Computed values

PET-MAD-S 1.6 (machine-learned potential) gives InAl2As3 (Imm2) ((001) in-plane biaxial strain of -1.2%) (remark: without LO-TO splitting) a top zone-centre optical mode of 357 cm^-1.
r2SCAN predicts that MgPb5ZnTe7 (R3m) has a harmonic mean of the directional hole effective masses of 0.572 m_0.
r2SCAN gives Cd6S5Te (Cm) a mass per unit volume of 4.957 g/cm³, an average distance from each atom to its closest neighbor of 2.564 Å, a unit-cell parameter a of 22.00 Å, a length of lattice vector b of 4.239 Å, a lattice parameter c of 7.329 Å and a conventional-cell β of 109.3 deg.
r²SCAN+D3(BJ) predicts that Na2IrNi (R3m) has a V/N of 18 Å³ per atom.
PBEsol gives Co2Zn2Ge (P-3m1) (uniaxial ε_[11-20] = -2.4%, ε_⊥ = 0) a lowest zone-center optical phonon frequency (negative if imaginary) of 121.3 cm^-1.
PBEsol gives Nb3Rh (Pm-3n) a ν (Hill average) of 0.315, a longitudinal sound speed in the polycrystalline material of 6.006 km s⁻¹, a transverse wave speed c_T in a polycrystalline solid of 3.121 km s⁻¹ and a Debye temperature (elastic) of 407.2 K.
SG4 gives Cd4Hg2S3TeSe2 (Cm) ((001) in-plane biaxial strain of -3.6%) a V/N of 27 Å³ per atom.
HSE06 predicts that K2BaMnBr6 (P-3m1) has an E_f of -1.9 eV per atom.